Calculated properties

One impact of a neutral 50 eV Ar atom on clean MgO(100) surface (normal impact, line of incidence missing the top O by 0.62 Å and the top Mg by 1.48 Å, substrate at 0 K, z measured downward from the highest host atom, z < 0 above) was studied in r2SCAN molecular dynamics (remark: one trajectory, not a mean), where its kinetic energy of the projectile at t = 24.6 fs equals 14.36 eV, its kinetic energy of the projectile at t = 33.9 fs equals 7.74 eV, its kinetic energy of the projectile at t = 88.4 fs equals 1.96 eV, its kinetic energy of the projectile at t = 148.2 fs equals 2.13 eV, its kinetic energy of the projectile at t = 192.1 fs equals 1.55 eV and its kinetic energy of the projectile at t = 264.1 fs equals 1.49 eV.
One impact of a neutral 25 eV Ar atom on amorphous HfO2 with 6.7 OH per nm² (incident along the normal, on a line that passes 1.81 Å from H 0.8 Å below the top and 1.95 Å from O 1.2 Å below the top, slab at 0 K, depths below the host's highest atom, negative above it) was studied in r2SCAN molecular dynamics (remark: the total energy wasn't well conserved; one trajectory, not a mean; a learned potential made the glass), where its kinetic energy of the projectile at t = 1.2 fs equals 25.01 eV, its kinetic energy of the projectile at t = 7.1 fs equals 24.94 eV, its kinetic energy of the projectile at t = 13 fs equals 24.49 eV, its kinetic energy of the projectile at t = 19 fs equals 23.47 eV, its kinetic energy of the projectile at t = 25.1 fs equals 22.74 eV and its kinetic energy of the projectile at t = 31.2 fs equals 21.68 eV.
One impact of a neutral 5 eV Cl atom on freestanding graphene (incidence along the surface normal, impact parameters of 1.10 Å and 1.11 Å with respect to two first-layer C atoms, surface temperature 0 K, depth counted downward from the top host atom) was studied in r2SCAN molecular dynamics (remark: one trajectory, not a mean), where its kinetic energy of the projectile at t = 1.3 fs equals 6.13 eV, its kinetic energy of the projectile at t = 12.2 fs equals 6.03 eV, its kinetic energy of the projectile at t = 24.9 fs equals 4.03 eV, its kinetic energy of the projectile at t = 36.4 fs equals 0.76 eV, its kinetic energy of the projectile at t = 54.5 fs equals 0.67 eV and its kinetic energy of the projectile at t = 80.5 fs equals 1.37 eV.
Within r2SCAN molecular dynamics, one impact of a neutral 25 eV Ar atom on Si(100)-(2×1):Cl (one Cl per dimer atom) after exchange of 3.4 Cl per nm² for F (straight down the normal, aimed 1.55 Å off the F atom sitting 1.5 Å above the top and 1.89 Å off the Si atom at the top, slab at 0 K, depth measured downward from the host's highest atom, negative above) (remark: one trajectory, not a mean) is found to have a kinetic energy of the projectile at t = 38.6 fs of 17.83 eV, a kinetic energy of the projectile at t = 45.5 fs of 15.32 eV, a kinetic energy of the projectile at t = 65 fs of 6.05 eV, a kinetic energy of the projectile at t = 84.9 fs of 0.64 eV, a kinetic energy of the projectile at t = 251.6 fs of 0.19 eV and a kinetic energy of the projectile at t = 374.5 fs of 1.17 eV.